Formula & Space group & Functional & Calculated absorption threshold measured from the band-gap energy [eV] & Direct absorption edge (α = 10 μm⁻¹) [eV] & α$_{dir}$(589 nm) [per μm] & Ideal PCE at 0.5 μm absorber thickness (direct transitions only) [%] \\
\hline
monoclinic RbTl$_{2}$GeS$_{3}$ & C2/m, monoclinic & r2SCAN+rVV10 shifted to the HSE06 gap & 0.27 & 3.04 & 0.00 & 10.6 \\
C16H10AuN6NaS6 & P21/c & r2SCAN+rVV10 shifted to the HSE06 gap & 0.03 & 2.30 & 0.00 & 18.1 \\